{"formula": "YCoSi", "sg": "P4/nmm", "case": "(100) slab, 5.9-Å-thick slab", "xc": "DFT-r2SCAN", "N(E) within ~0.2 eV of EF [states/eV per atom]": 0.858}
{"formula": "MnFe2Ga", "sg": "Fm-3m", "case": "(110) slab, 4.0-Å-thick slab", "xc": "DFT-PBEsol", "remark": "not the ground state; doubtful: the run may have ended in a false, metastable or unconverged electronic or spin state", "N(E) within ~0.2 eV of EF [states/eV per atom]": 1.389, "spin polarisation near the Fermi level [%]": 11.51, "highest spin magnetic moment among all atomic sites [Bohr magnetons]": 1.604}
{"formula": "CaIrNiP2", "sg": "I-4m2", "case": "(100) slab, 9.9-Å-thick slab", "xc": "DFT (LDA)", "N(E) within ~0.2 eV of EF [states/eV per atom]": 0.523}
{"formula": "HfRh3Ge2", "sg": "P63/mmc", "case": "(10-10) slab, 7.3-Å-thick slab", "xc": "DFT-r2SCAN", "N(E) within ~0.2 eV of EF [states/eV per atom]": 0.553}
{"formula": "SrRuGe3", "sg": "I4mm", "case": "(100) slab, 6.6-Å-thick slab", "xc": "DFT-PBEsol", "N(E) within ~0.2 eV of EF [states/eV per atom]": 0.626}
{"formula": "WMo2Si6", "sg": "Fmmm", "xc": "HSE12+SOC", "N(E) within ~0.2 eV of EF [states/eV per atom]": 0.046}
{"formula": "LaRhGa3", "sg": "I4mm", "xc": "SCAN+rVV10", "N(E) within ~0.2 eV of EF [states/eV per atom]": 0.563}
{"formula": "Ti2Ag5", "sg": "I4/mmm", "case": "(110) slab, 8.2-Å-thick slab", "xc": "DFT-r2SCAN", "N(E) within ~0.2 eV of EF [states/eV per atom]": 0.714}
{"formula": "TaSn2S6", "sg": "C2/m", "case": "atomically thin sheet, number of layers: 1", "xc": "HSE06+D3(BJ)", "N(E) within ~0.2 eV of EF [states/eV per atom]": 0.144}
{"formula": "Ti4AuC2Sb", "sg": "P-6m2", "case": "(11-20) slab, 7.8-Å-thick slab", "xc": "DFT-HSE06", "N(E) within ~0.2 eV of EF [states/eV per atom]": 0.374}
{"formula": "RhZn8", "sg": "I4/mmm", "xc": "DFT-r2SCAN", "N(E) within ~0.2 eV of EF [states/eV per atom]": 0.246}
{"formula": "ZrTaC", "case": "slab model of the (110) surface, ca. 9 Å thick, in the ordered crystal's own setting, outermost C sites occupied by Ge", "xc": "DFT-r2SCAN", "N(E) within ~0.2 eV of EF [states/eV per atom]": 0.720}